First-principles data

According to RPBE on r2SCAN+rVV10 geometries, single Ag atom on free-standing ML 1T-SnS2 with a top-bottom S vacancy pair at the shortest possible separation (remark: the same calculation in r2SCAN+rVV10 missed its lab check) has a binding energy (at its deepest site, against the free atom, positive if bound) of 1.14 eV, an energy relative to the free atom (at the transition state for passing through) of -0.42 eV, an energy relative to an adatom on the pristine sheet (at its deepest site) of -0.22 eV and an energy relative to an adatom on the pristine sheet (at the transition state for passing through) of 0.49 eV.
According to RPBE on rescaled r2SCAN geometries, the Al-Al pair (Al on Rh's site) in Rh in Fm-3m (108-site supercell) (remark: the same calculation in r2SCAN missed its lab check on indium's pairs in Cu and Ag) has a binding energy (of the most stable configuration found, positive if they attract) of -0.026 eV.